Simulation summary

Within PBEsol, aluminum orthovanadate (space group #227) is found to have a directional harmonic mean hole mass ⟨1/mh*⟩⁻¹ of 1.403 m₀, a shear modulus (VRH average) of 51.17 GPa, a Hill-averaged Young's modulus of 141.2 GPa and an isotropic Poisson ratio (VRH) of 0.380.

Within PET-OMat-S (machine-learned potential), Mg₂ZrN₂ (space group #164) ([0001] axis strained by -3%, remaining dimensions unchanged) (remark: without LO-TO splitting) is found to have a highest-frequency Γ mode without LO–TO splitting of 476 cm-1.

Within HSE06, TaIr₂Cu (space group #139) is found to have an electronic density of states near the Fermi level (within about 0.2 eV) of 0.309 states/eV per atom, an avg. Fermi velocity vF of 8.117 10⁵ m/s, a shear modulus (VRH average) of 111.1 GPa, a Hill-averaged Young's modulus of 295.1 GPa, an elastic modulus C11 of 390.9 GPa and an elastic modulus C12 of 192.4 GPa.

Within HISS, C15 NaPt2 (space group Fd-3m) (remark: doubtful) is found to have an electronic density of states near the Fermi level (within about 0.2 eV) of 0.255 states/eV per atom.

Within PBEsol, Ti₂Co₂Cu (space group #71) (at the lattice parameters of Ti₂Co₂Al) is found to have a lowest optical-branch frequency at the BZ center (negative for an imaginary mode) of 95.52 cm-1.

Experiment gives PbTiO3 (P4mm) a static permittivity of 190 (perovskite, practical ceramic, possibly modified). Within r2SCAN, tetragonal lead titanium oxide (space group #99) (remark: doubtful: two programs disagree under PBEsol) is found to have a static k value of 40.0.

CaYC₄ (space group #65) was studied in PBEsol, where its average volume per atom equals 14.1 Å³/atom.

V₃SnC₂ (space group #194) (at the lattice parameters of V₃AlC₂) was studied in r2SCAN, where its mean nearest-neighbour distance equals 2.123 Å and its ⟨d⟩ from the Sn site to its 12 NNs equals 2.840 Å.

Within PBEsol, PtCu2 (space group Cmcm) (remark: without LO-TO splitting) is found to have a highest-frequency Γ mode without LO–TO splitting of 233 cm-1.

CaAgCuSi₂ (space group #119) (at 3 GPa) was studied in r2SCAN+SOC, where its electronic density of states near the Fermi level (within about 0.2 eV) equals 0.262 states/eV per atom.

Sc₃AlN₄ (space group #12) was studied in SOGGA, where its average volume per atom equals 10.5 Å³/atom.

Within LDA, SnSc4Te7 (space group P-3m1) (remark: doubtful: it includes the strain energy of another functional's geometry) is found to have an E_form of -1.00 eV per atom.